First-principles data

SiGe2 (C2221) was studied in PBEsol, where its bulk modulus B equals 66 GPa.